Computed values

compound  space group  method  remark  ΔE_f [eV/atom]  experiment
AuCuSn2  P3m1  r2SCAN+D3(BJ)  doubtful: it includes the strain energy of another functional's geometry  -0.1  -
CdS  P63mc  PBE+D3  doubtful: it includes the strain energy of another functional's geometry  -0.7  CdS (greenockite, P63mc): formation enthalpy -161.9 kJ/mol (298.15 K)
Cr4GaAlC2  P-6m2  MACE-MPA-0 (machine-learned potential)  -  -0.2  -
CrTiCN  Cm  DFT-PBEsol  -  -0.9  -